Simulation summary

We ran PBEsol on rescaled r²SCAN geometries on an interstitial sulfur atom (S(i)) in TiN in Fm-3m, no. 225 (S kicks out one N and occupies its site, H2S and H2 partial pressures of 1 bar each, neglecting compound formation) (remark: not checked against measurements; the small cell strains the interstitial, raising its energy) and found that its log10 of the solubility in S atoms per host atom (100 °C) is -102.2, its log10 of the solubility in S atoms per host atom (400 °C) is -57.6 and its log10 of the solubility in S atoms per host atom (800 °C) is -36.8.

We ran RPBE on rescaled r²SCAN geometries on cleavage through a sheet of Ta on Al sites in the (111) plane of Al in Fm-3m (3.63 Ta per nm² or 1 per 4 primitive cells of the plane, neutral cell, cut between atomic planes 2.30 Å apart) (remark: the same calculation in r2SCAN missed its lab check) and found that its change in the relaxed work of separation per Ta atom (its segregation energy from the crystal to the new surface, negative if it embrittles) is 0.45 eV and its relative change in the relaxed work of separation (from the pure crystal's) is 16.5 %.

We ran LAK on r²SCAN geometries on an O atom (bonded to 2 In and 1 Zn; 3.63 Å from the defect) at interstitial H (charge +1; as a hydroxyl; nearest metals In at 2.6 Å, Zn at 2.7 Å, Zn at 2.7 Å, Zn at 2.7 Å and Ga at 3.3 Å) in low-density a-InGaZnO4 (ρ = 5.24 g/cm³) (remark: such values missed their lab check; a learned potential made the glass) and found that its quadrupole coupling C_Q of ¹⁷O is 4.89 MHz.

When the dissociative attachment of a free electron to TaClBr (gas phase, products TaCl⁻ and Br) is calculated with r²SCAN-D4//ωB97X-D3(BJ) (remark: not checked against measurements; includes a large, rough spin-orbit shift; a ground state's spin is unsure), the thermochemical threshold energy at 0 K is 3.53 eV.

We ran scalar-relativistic r²SCAN on a single gas-phase pair of neutral He and Xe atoms (lowest-energy electronic solution found, interaction potential in units of the bare nucleus–nucleus Coulomb energy) (remark: this method missed its lab check on noble gases' repulsion below 80 eV) and found that its screening function (0.35 Å apart) is 0.149, its screening function (0.4 Å apart) is 0.123, its screening function (0.45 Å apart) is 0.104, its screening function (0.5 Å apart) is 0.0893, its screening function (0.6 Å apart) is 0.0660 and its screening function (0.7 Å apart) is 0.0486.

We ran r²SCAN on C on O's site in α-quartz SiO2 in P3221 (net spin 1 μB at charge +1 and 2 μB at charge 0, in a metastable form at charge 0) (remark: one charge is never the lowest (negative U); such energies were too low in their lab check) and found that its vertical photoionization energy (electron release from charge 0) is 4.89 eV and its vertical emission energy if radiative (hole capture at charge 0) is 1.72 eV.

We ran PBEsol ΔSCF on HSE06 geometries on the mean line of the regular N atoms inside the amorphous Si4O5N2 in a stack of Si4O5N2/Si(001) (remark: one small model of the interface) and found that its core-level N 1s binding energy (from the valence band maximum of Si, calibrated to one measured line) is 398.19 eV.

We ran HSE on a defect pair of substitutional indium and substitutional zinc (In(Si)–Zn(Si)) in diamond cubic Si in Fd-3m, no. 227 (charge 0, spin 1/2, about Cs symmetry, nucleus: Si with 3 Si at 2.33 to 2.37 Å and 1 Zn at 2.38 Å, with the most spin, mean of 2 alike) (remark: the cell is far too small for this state; the isotropic part lacks core polarization) and found that its principal ²⁹Si hyperfine value (smallest in size) is -18.4 MHz, its principal ²⁹Si hyperfine value (middle in size) is -19.2 MHz and its principal ²⁹Si hyperfine value (largest in size) is -68.0 MHz.

When a polar o-phase (Pca21) ZrO2 (001) film with 6 layers of metal ions and vacuum on both sides (polar axis: c, cell: 1x2 (53 Å²), positive face: F⁻ added, negative face: F replaces O, 3 of each per cell) is calculated with r²SCAN on r²SCAN+rVV10 geometries (remark: not checked against measurements; includes the effect of the field from its faces' net charge), the excess energy per surface area (mean of both faces, relative to the crystal and free HF and H2O at 0 K) is 0.402 J/m² and the energy relative to the bulk monoclinic (P21/c) phase and free HF and H2O at 0 K is 161.6 meV per cation.

We ran r²SCAN+rVV10 on wurtzite GaN with Lu on 4.17% of the cation sites (stress-free, one quasi-random Ga46Lu2N48 cell) and found that its mean Born effective charge of Ga (perpendicular to c) is 2.64 e, its mean Born effective charge of Ga (along c) is 2.77 e, its mean Born effective charge of Lu (perpendicular to c) is 2.81 e, its mean Born effective charge of Lu (along c) is 3.11 e, its mean Born effective charge of N (perpendicular to c) is -2.65 e and its mean Born effective charge of N (along c) is -2.79 e.

We ran r²SCAN on an In atom (bonded to 6 O at 2.05 to 2.42 Å) in non-crystalline In-Zn oxide of metal composition In:Zn = 1:1 (undefected host, quenched structure no. 4) (remark: such values missed their lab check, which had only other elements; a learned potential made the glass) and found that its quadrupole coupling C_Q of ¹¹⁵In is -199 MHz and its field-gradient asymmetry η is 0.71.

When an O atom (of a hydroxyl; neighbours Ga at 2.00 Å (which has 6 O), In at 2.17 Å (4 O); H at 0.970 Å; 0.97 Å from the defect) at interstitial H (charge -1; as a hydroxyl; nearest metals In at 2.6 Å, Ga at 2.6 Å, Ga at 2.8 Å, In at 2.8 Å and In at 3.1 Å) in amorphous mixed oxide of indium, gallium and zinc in the atomic proportions 10:1:1 is calculated with LAK on r²SCAN geometries (remark: such values missed their lab check; a learned potential made the glass; it may ionize in a larger cell; metals trap two of the electrons, and in HSE06 such forms are almost never as stable as charge +1; includes a lasting rearrangement of the glass; the sign means little, as η is near 1), the quadrupole coupling C_Q of ¹⁷O is -7.35 MHz and the field-gradient asymmetry η is 0.79.

When an interstitial boron atom (B(i)) in HfZrO4 in Pc, no. 7 (alloy with ordered site occupancies, in the most stable geometry found along its diffusion pathway) is calculated with GGA-PBEsol (remark: a rival form or path lies close; not checked against measurements), the lowest principal value of the elastic dipole (positive if it expands the crystal) (charge -1, Fermi level at the valence band top) is -1.0 eV, the middle principal value of the elastic dipole (positive if it expands the crystal) (charge -1, Fermi level at the valence band top) is 10.1 eV and the highest principal value of the elastic dipole (positive if it expands the crystal) (charge -1, Fermi level at the valence band top) is 18.5 eV.

When the (111) intrinsic stacking fault in ZnSe in F-43m, no. 216 (ε∥ = +2% (biaxial, in-plane, tension positive), repeat distance 45 Å) is calculated with TASK on r²SCAN geometries (remark: not checked against measurements; a shift away from the gap comes only from the repetition), the computed band gap narrowing is -0.020 eV, the valence band edge relative to the perfect crystal's is -0.007 eV and the conduction band edge relative to the perfect crystal's is 0.013 eV.

We ran HSE on an interstitial ruthenium atom (Ru(i)) in hexagonal GaN (M_tot = 0 μ_B at q = +2, M_tot = 1 μ_B at q = +1) (remark: one charge is never the lowest (negative U); such barriers missed their lab check, and real ones can be far lower) and found that its classical capture barrier from the configuration-coordinate curves (hole capture at charge +1) is 0.83 eV.

When w-AlN with 6.25% O on the anion sublattice and 2.08% compensating vacancies on the cation sublattice (variable-cell relaxation to zero stress, Al47N45O3 supercell, single-domain state) is calculated with r²SCAN+rVV10 (remark: this method missed its lab check), the piezoelectric constant d33 is 5.4 pm/V, the piezoelectric constant d31 is -2.3 pm/V, the piezoelectric constant d15 is -2.8 pm/V and the piezoelectric constant d33,f of a clamped film (along c) is 4.04 pm/V.

When atomically smooth, adsorbate-free Ru2Al3(110) with the Os2Al3 structure (surface unit cell of area 155 Å²) is calculated with LAK + Boltzmann transport (remark: the same calculation in r2SCAN missed its lab check on pure metals), the diffuseness 1 - p of electron scattering (share of drift momentum lost, 0 if specular) is 0.407, the added resistivity times thickness per surface of a thick film (averaged over current directions) is 20.90 μΩ cm nm, the added resistivity times thickness per surface of a thick film (current along [1-10]) is 14.03 μΩ cm nm, the added resistivity times thickness per surface of a thick film (current along [001]) is 27.78 μΩ cm nm, the diffuseness 1 - p of electron scattering (share of drift momentum lost, 0 if specular) (before relaxation) is 0.424 and the added resistivity times thickness per surface of a thick film (if it were fully diffuse) is 51.29 μΩ cm nm.

We ran r²SCAN-D4/SMD//B3LYP-D4 on In–Sb bond cleavage in In(OH)2(H2O)-SbH2 (a cluster model of InSb) by OH⁻ in aqueous solution (1 M etchant, +3 explicit H2O, hydrolytic cleavage) (remark: this method missed its lab check; includes the metal's uptake of water; the metal may hold too few waters) and found that its Gibbs energy of the reactant complex relative to the separated reactants (25 °C) is -40.2 kJ/mol, its Gibbs energy of the intermediate relative to the separated reactants (with the bond broken and no new group other than water on the metal, 25 °C) is 54.6 kJ/mol, its Gibbs energy of the second transition state relative to the separated reactants (H transfer, 25 °C) is 74.7 kJ/mol and its Gibbs energy of the product complex relative to the separated reactants (25 °C) is 22.5 kJ/mol.

We ran r²SCAN on a Ga atom (bonded to 5 O; 3.80 Å from the defect) at interstitial H (charge -1; as H on metal; nearest metals Zn at 1.6 Å, Ga at 2.6 Å, Ga at 2.7 Å, Ga at 3.1 Å and Ga at 3.1 Å) in amorphous mixed oxide of indium, gallium and zinc in the atomic proportions 2:3:1 (remark: such values missed their lab check; a learned potential made the glass; usually not the lowest form at this charge) and found that its quadrupole coupling C_Q of ⁷¹Ga is -20.2 MHz and its field-gradient asymmetry η is 0.57.

We ran ωB97X-D3(BJ) on the transition state of the gas-phase abstraction BCl3 + SiH3 → BCl2 + SiH3Cl (doublet path) and found that its magnitude of the imaginary frequency is 167 cm-1, its B-Si distance (additional bond between the two reactants) is 2.47 Å, its B-Si Mayer bond order (additional bond between the two reactants) is 0.36, its total Hirshfeld charge on the first reactant's atoms is -0.08 e and its net spin population on the first reactant's atoms is 0.76.

When solid Ti(C15H28N3)(NMe2)3 (C15H28N3 has SMILES CN(C)C(=NC1CCCCC1)[N-]C1CCCCC1) (molecular solid crystallizing in P21/c, primitive cell containing 4 formula units) is calculated with rev-vdW-DF2 (remark: this method missed its lab check on differences between like compounds; melting and decomposition are ignored; this method overstates metal-organics' vapor pressures, on average over tenfold; this functional's sublimation energies depend on the pseudopotentials), the log10 of the vapor pressure in Pa (25 °C) is -5.5, the log10 of the vapor pressure in Pa (100 °C) is -0.6, the log10 of the vapor pressure in Pa (150 °C) is 1.7, the log10 of the vapor pressure in Pa (200 °C) is 3.5 and the sublimation temperature at a vapor pressure of 1 Torr is 433 K.

When a C atom (in C13H17HfO; bonded to 3 H and O) of reacted Hf(MeCp)2Me(OMe) (split into C13H17HfO (on Ru) and CH3 (on Ru)) on bare Ru(0001) (coverage 0.63 per nm²) is calculated with PBEsol ΔSCF on r²SCAN+rVV10 geometries (remark: its lab check passed, but had no case like this; other products may be lower), the core-level C 1s binding energy (from the Fermi level, calibrated to one measured line) is 286.04 eV.

When Ni interstitial at the (111) ISF in Ge in Fd-3m, no. 227 (charge state 0, relative to its most stable bulk site) is calculated with HSE06 on r²SCAN geometries (VASP) (remark: not checked against measurements), the site energy (0.0 Å from the fault's middle, beside 6 Ge) is -0.188 eV.

We ran LAK + defect scattering theory on interstitial C in Rh in Fm-3m and found that its residual resistivity in the dilute limit is 1.55 μΩ cm per at.%.

When the transition state of the gas-phase reaction HfCpCl3 + cyclo[OSiH2OSiH2] → Hf(OSiH2OSiH2(cyclo[CHCHCHCHCH]))Cl3 (singlet path; second reactant: a molecular model of a siloxane ring of two Si; surface modeled: silica) is calculated with ωB97X-D3(BJ), the Si-C distance (forming bond) is 2.31 Å and the Si-C Mayer bond order (forming bond) is 0.42.

We ran r²SCAN-D4//ωB97X-D3(BJ) on gaseous HfCl(NMe2)3 (name: chlorotris(dimethylamido)hafnium) (remark: not checked against measurements) and found that its vertical ionization energy is 7.49 eV and its adiabatic ionization energy is 7.12 eV.

We ran ωB97M-V//ωB97X-D3(BJ) on the gas-phase dissociative ionization e⁻ + AsMe2(SMe) → AsMe2⁺ + SMe + 2 e⁻ (remark: not checked against measurements) and found that its thermochemical threshold energy at 0 K is 10.35 eV.

We ran ωB97M-V//r²SCAN+rVV10 on the reaction N-Hf(NH2)2(NMe2)* + NH3 → N-Hf(NH2)3* + HNMe2 (co-reactant's ligand exchange; following N-H* + Hf(NMe2)4 → N-Hf(NMe2)3* + HNMe2 and then N-Hf(NMe2)3* + NH3 → N-Hf(NH2)(NMe2)2* + HNMe2 and then N-Hf(NH2)(NMe2)2* + NH3 → N-Hf(NH2)2(NMe2)* + HNMe2; the grafted Hf is bonded to one N, one NH and one NH2 of the surface) on β-Si3N4(0001) with mixed NH2 (6.0 per nm²) and NH (6.0 per nm²) termination (periodic surface cell, 1.50 nm²) (remark: not checked against measurements) and found that its adsorption energy before reaction (negative if bound) is -0.69 eV, its reaction energy (from the separated reactants to the separated products) is 0.36 eV, its reaction energy (from the separated reactants to the separated products, at the best site found) is 0.14 eV, its reaction energy (from the separated reactants to the adsorbed products, before desorption) is -0.53 eV and its desorption energy of the gaseous product is 0.89 eV.

When SiFI2 on Si-terminated NiSi2(111) is calculated with r²SCAN+rVV10//rev-vdW-DF2 (remark: the same calculation in rev-vdW-DF2 missed its lab check), the formation energy (against HF(g), SiH4(g), HI(g) and H2(g)) is -3.80 eV.

When (CH3)3CNH2 on N-terminated ε-TaN(10-11) is calculated with optB88-vdW//rev-vdW-DF2 (remark: the same calculation in rev-vdW-DF2 missed its lab check), the adsorption energy (negative if bound) is -2.07 eV and the formation energy (against CH4(g), NH3(g) and H2(g)) is 0.53 eV.

When an In atom (bonded to 5 O at 2.07 to 2.18 Å) (the higher in coupling of 2 such) in amorphous In-Ga-Zn oxide (In:Ga:Zn = 3:1:2) (defect-free, quenched sample 5) is calculated with r²SCAN (remark: such values missed their lab check, which had only other elements; a learned potential made the glass), the quadrupole coupling C_Q of ¹¹⁵In is 205 MHz and the field-gradient asymmetry η is 0.56.

When Br atom transfer from adsorbed SiHBr to the Si-terminated TaSi2(10-12) surface, leaving SiH* is calculated with r²SCAN+rVV10//rev-vdW-DF2 (remark: the same calculation in rev-vdW-DF2 missed its lab check; the surface itself rearranges), the activation barrier from the adsorbed reactant is 0.64 eV.